DFT results

DFT-r2SCAN gives CrCu3Te3S [R3m] an average net Bader charge per Cu atom of 0.29 e, an average net Bader charge per Cr atom of 1.00 e, an average net Bader charge per Te atom of -0.35 e and an average net Bader charge per S atom of -0.80 e.
DFT-r2SCAN gives Li2CuSn2 [I41/amd] an average net Bader charge per Li atom of 0.86 e, an average net Bader charge per Cu atom of -0.62 e and an average net Bader charge per Sn atom of -0.55 e.
DFT-r2SCAN predicts that Cr6WV2 [R-3] has an average net Bader charge per V atom of 0.47 e, an average net Bader charge per W atom of -0.88 e and an average net Bader charge per Cr atom of -0.01 e.
DFT-r2SCAN predicts that Pd8AuBi2 [Imm2] has an average net Bader charge per Pd atom of -0.14 e, an average net Bader charge per Au atom of -0.21 e and an average net Bader charge per Bi atom of 0.66 e.
DFT-r2SCAN predicts that AuNb4Ta3 [Pmmm] has an average net Bader charge per Ta atom of -0.02 e, an average net Bader charge per Nb atom of 0.38 e and an average net Bader charge per Au atom of -1.46 e.
DFT-r2SCAN predicts that Al3CoNb3Ge2 [P-62m] has an average net Bader charge per Nb atom of 0.80 e, an average net Bader charge per Co atom of -3.25 e, an average net Bader charge per Al atom of 1.63 e and an average net Bader charge per Ge atom of -2.02 e.
DFT-r2SCAN predicts that GaNiNd3S7 [P63] has an average net Bader charge per Nd atom of 1.99 e, an average net Bader charge per Ni atom of 0.82 e, an average net Bader charge per Ga atom of 1.32 e and an average net Bader charge per S atom of -1.16 e.
DFT-r2SCAN gives Ca2Ni3Ga [P63/mmc] an average net Bader charge per Ca atom of 1.25 e, an average net Bader charge per Ni atom of -0.72 e and an average net Bader charge per Ga atom of -0.35 e.
r²SCAN+rVV10 predicts that CrCoSe4 [P2/m] has an average net Bader charge per Co atom of 0.56 e, an average net Bader charge per Cr atom of 1.18 e and an average net Bader charge per Se atom of -0.43 e.
r²SCAN+rVV10 gives C16H12Ag2N8 [P-1] an average net Bader charge per Ag atom of 0.71 e, an average net Bader charge per C atom of 0.53 e, an average net Bader charge per N atom of -1.32 e and an average net Bader charge per H atom of 0.05 e.
DFT-r2SCAN predicts that NpPN [Cmcm] has an average net Bader charge per Np atom of 2.04 e, an average net Bader charge per P atom of -0.62 e and an average net Bader charge per N atom of -1.42 e.
DFT-r2SCAN predicts that P2I2O9 [Cc] has an average net Bader charge per P atom of 3.87 e, an average net Bader charge per I atom of 2.29 e and an average net Bader charge per O atom of -1.37 e.
DFT-r2SCAN predicts that AlNaOS [Pmc21] has an average net Bader charge per Na atom of 0.87 e, an average net Bader charge per Al atom of 2.48 e, an average net Bader charge per O atom of -1.72 e and an average net Bader charge per S atom of -1.62 e.
DFT-r2SCAN predicts that AlGa4Co [I4/mcm] has an average net Bader charge per Co atom of -1.44 e, an average net Bader charge per Ga atom of -0.06 e and an average net Bader charge per Al atom of 1.68 e.
DFT-r2SCAN gives Fe [Cmcm] an average net Bader charge per Fe atom of 0.00 e.
DFT-r2SCAN predicts that SrNbP2O8 [C2/m] has an average net Bader charge per Sr atom of 1.73 e, an average net Bader charge per Nb atom of 2.62 e, an average net Bader charge per P atom of 3.88 e and an average net Bader charge per O atom of -1.51 e.
DFT-r2SCAN gives K2Cs2TeO5 [P42/mnm] an average net Bader charge per Cs atom of 0.86 e, an average net Bader charge per K atom of 0.83 e, an average net Bader charge per Te atom of 3.17 e and an average net Bader charge per O atom of -1.31 e.
DFT-r2SCAN predicts that MnAg2Se3 [C2/c] has an average net Bader charge per Ag atom of 0.38 e, an average net Bader charge per Mn atom of 1.14 e and an average net Bader charge per Se atom of -0.63 e.
r²SCAN+rVV10 predicts that MgYTlBr6 [P-31c] has an average net Bader charge per Tl atom of 0.73 e, an average net Bader charge per Y atom of 2.10 e, an average net Bader charge per Mg atom of 1.72 e and an average net Bader charge per Br atom of -0.76 e.
DFT-r2SCAN gives KTlH2F4 [I422] an average net Bader charge per K atom of 0.90 e, an average net Bader charge per Tl atom of 0.89 e, an average net Bader charge per H atom of 0.73 e and an average net Bader charge per F atom of -0.81 e.
DFT-r2SCAN predicts that Ir9MnCr2 [P-1] has an average net Bader charge per Cr atom of 1.01 e, an average net Bader charge per Mn atom of 0.89 e and an average net Bader charge per Ir atom of -0.32 e.
r²SCAN+U+rVV10 predicts that CrI3 [C2/m] has an average net Bader charge per Cr atom of 1.24 e and an average net Bader charge per I atom of -0.41 e.
DFT-r2SCAN predicts that W2Sr5N7 [P-1] has an average net Bader charge per Sr atom of 1.50 e, an average net Bader charge per W atom of 2.10 e and an average net Bader charge per N atom of -1.67 e.
DFT-r2SCAN gives Pt5Hf [Cmmm] an average net Bader charge per Hf atom of 2.02 e and an average net Bader charge per Pt atom of -0.40 e.
DFT-r2SCAN predicts that TiAg3NaS4 [P-43m] has an average net Bader charge per Na atom of 0.90 e, an average net Bader charge per Ag atom of 0.37 e, an average net Bader charge per Ti atom of 1.73 e and an average net Bader charge per S atom of -0.94 e.
DFT-r2SCAN predicts that TiLi3NaS4 [P-43m] has an average net Bader charge per Na atom of 0.89 e, an average net Bader charge per Li atom of 0.88 e, an average net Bader charge per Ti atom of 1.76 e and an average net Bader charge per S atom of -1.32 e.
r²SCAN+rVV10 gives Mg2CaCs3Cl9 [P-3m1] an average net Bader charge per Cs atom of 0.87 e, an average net Bader charge per Ca atom of 1.59 e, an average net Bader charge per Mg atom of 1.75 e and an average net Bader charge per Cl atom of -0.86 e.
DFT-r2SCAN gives ReK4O4 [C2/m] an average net Bader charge per K atom of 0.82 e, an average net Bader charge per Re atom of 1.75 e and an average net Bader charge per O atom of -1.26 e.
DFT-r2SCAN predicts that Sn4AuPt3Y2 [P-4m2] has an average net Bader charge per Y atom of 1.79 e, an average net Bader charge per Pt atom of -1.49 e, an average net Bader charge per Au atom of -0.93 e and an average net Bader charge per Sn atom of 0.45 e.
DFT-r2SCAN gives Ga2Fe6C [P4/mmm] an average net Bader charge per Fe atom of 0.25 e, an average net Bader charge per Ga atom of -0.04 e and an average net Bader charge per C atom of -1.43 e.
r²SCAN+rVV10 gives ordered Hg0.25Cd0.75S [P-43m] an average net Bader charge per Hg atom of 0.59 e, an average net Bader charge per Cd atom of 0.93 e and an average net Bader charge per S atom of -0.85 e.
DFT-r2SCAN predicts that Ni2YCaGe4 [Amm2] has an average net Bader charge per Ca atom of 1.39 e, an average net Bader charge per Y atom of 1.72 e, an average net Bader charge per Ni atom of -0.56 e and an average net Bader charge per Ge atom of -0.50 e.